DFT results

Formula & Space group & Case & Theory & Ionization energy [eV] \\
\hline
delta-yttrium disilicate & Pnma & (210) facet, O-terminated, with O and O beneath, from the bulk band edges & DFT (r2SCAN) & 8.0 \\
HP-clinoenstatite magnesium metasilicate & - & (010) facet, MgO$_{2}$-terminated, with MgSi$_{2}$O$_{2}$ beneath, from the bulk band edges & hybrid DFT (HSE06) & 8.2 \\
AlKTe$_{2}$ & I4/mcm & (101) facet, Te-terminated, with KAl beneath, from the bulk band edges & r2SCAN+rVV10 & 5.1 \\
C12H8N4S4Zn & C2/c & (010) surface, ending in 2 S (out of C2H2S2) over 2 C (out of C2H2), 2 N (out of ZnN2), 2 S, Zn (out of ZnN2), 2 H, 2 H (out of C2H2), 2 C, 2 C, 2 N, 2 C, C2H2 (out of C2H2S2) and 2 H, from the bulk band edges & hybrid DFT (HSE06) & 7.5 \\
briartite (FeCu$_{2}$GeS$_{4}$) & - & (001) facet, terminated by half a layer of Cu, with 2 S beneath, from the bulk band edges & hybrid DFT (HSE06) & 5.5 \\
Ag$_{2}$VO$_{8}$P$_{2}$ & P2$_{1}$/c & (011) facet, terminated by half a layer of O, with half a layer of O and Ag$_{2}$O beneath, from the bulk band edges & r2SCAN+U & 6.3 \\
magnesium pyrovanadate & C2/c & (001) facet, Mg-terminated, with O beneath, from the bulk band edges & DFT (r2SCAN) & 7.9 \\
Li4P2O8·4H2O & P21/c & (001) surface, ending in H (out of OH) over O (out of OH), O, H, H, H, O, PO, LiO, O, 2 Li, O, LiO, PO, O, H, H, H, O, OH, OH and O, from the bulk band edges & hybrid DFT (HSE06) & 7.5 \\
FeVO$_{4}$·H$_{2}$O & P$\bar{1}$ & (001) facet, O-terminated, with O and FeH$_{2}$ beneath, from the bulk band edges & hybrid DFT (HSE06) & 8.3 \\
BaSi$_{2}$O$_{4}$(OH)$_{2}$·2H$_{2}$O & P2$_{1}$/c & (100) facet, H-terminated, with half a layer of O$_{2}$H$_{2}$ and OH beneath, from the bulk band edges & DFT (r2SCAN) & 6.9 \\
MnTi4(PO4)6 & R-3 & (0001) surface, ending in Ti over 3 O, from the bulk band edges & hybrid DFT (HSE06) & 8.7 \\
patronite vanadium tetrasulfide & - & (010) facet, S-terminated, with 2 S beneath, from the bulk band edges & hybrid DFT (HSE06) & 5.8 \\